When amorphous Ti54Si36C10 (melt-quenched, atoms at rest) is calculated with r2SCAN + Kubo-Greenwood on PBEsol geometries (remark: this method missed its lab check on glasses; some light atoms bonded to each other; a learned potential made the glass), the residual resistivity is 209 μΩ-cm.
We ran LC-ωPBE-D3(BJ)/SMD//B3LYP-D4 on HF$_2$⁻ attack on a Hf(OH)$_3$-OHf(OH)$_3$ cluster representing HfO$_2$ with Hf–O bond rupture in aqueous medium (4 extra explicit H2O, [etchant] = 1 M, incoming ligand coordinates to the metal first) (remark: this method missed its lab check; the metal has fewer neighbors than in many solids, so may react far more easily than its film; the metal may hold too few waters; ωB97M-V's barriers on metals are below measured ones; forms with a further bridge, which can be much lower, were left out) and found that its largest free energy barrier at 25 °C measured from the reactants or any preceding minimum is 58.3 kJ/mol and its log10(k$_{Eyring}$/s⁻¹) per bond at 25 °C with 1 mol/L etchant is 2.6.
When an In atom (neighbours O at 2.15, 2.16, 2.26, 2.26, 2.29 and 2.35 Å; nearest metal In at 3.12 Å) in amorphous indium-zinc oxide (2:1 In:Zn) (defect-free quenched configuration #5) is calculated with r2SCAN ΔSCF (remark: not checked against measurements; a learned potential made the glass), the In 3d chemical shift in binding energy, referenced to the average of all In sites in the defect-free film is 0.19 eV.
We ran ωB97X-D3(BJ) on gaseous La(OEt)3⁺ (doublet, cation of: triethoxolanthanum) and found that its E$_{ZPE}$ is 5.639 eV.
When the etch step (*Ge)GeF3 + H2O(g) → *GeH + GeF3(OH)(g) (H2O breaking the last Ge-Ge back bond; once the site has reacted with 2 F2) on Ge(100)(2×1) with two F atoms per dimer (one on each Ge) (A$_{cell}$ = 1.28 nm²) is calculated with HSE06-D3(BJ)//r2SCAN+rVV10 (remark: r2SCAN+rVV10 missed its lab check on barriers; a barrierless path may exist; a higher saddle may lie on the way; other bonds change too; the saddle covers only a later part of the step), the ΔE‡ relative to the adsorbed reactants is 1.48 eV and the transition-state energy relative to the separated reactants is 0.66 eV.
We ran DFT-r2SCAN on an isolated [110] wire in vacuum, 0.56 nm in diameter, of osmium monosilicide (Pm$\bar{3}$m) (8 atoms per unit cell, composition Os$_4$Si$_4$) and found that its proportion of bulk bonds up to 3.05 Å long missing from the unrelaxed as-cut structure is 46 % and its undercoordinated atom fraction (as cut, before relaxation) is 100 %.
When a free-standing 2.23 nm thick (100) film of TaC (Fm-3m) (10 atomic layers, 300 K, current along [001]) is calculated with DFT-r2SCAN (remark: not checked against measurements), the Sharvin conductance per unit width is 25.8 G₀/nm, the area-normalized ballistic conductance is 0.895 ×10¹⁵ S/m², the ballistic conductance per unit area relative to bulk is 0.952 and the electrical conductivity normalized to the bulk value for the same constant relaxation time is 0.866.
We ran rev-vdW-DF2 on r2SCAN+rVV10 geometries on one Ar atom in amorphous As2Se3 (remark: not checked against measurements; a learned potential made the glass; in some cells one of the path's saddles is unconfirmed, so the barrier may be too low, or a lower path may be missing, or the top is approximate, as no saddle converged) and found that its activation energy for permeation, from the gas phase to the top of the easiest path through the glass (median of 5 cells) is 0.94 eV and its migration barrier from the lowest-energy site to the highest saddle point on the most favorable path through the glass, median across 5 simulation cells is 0.94 eV.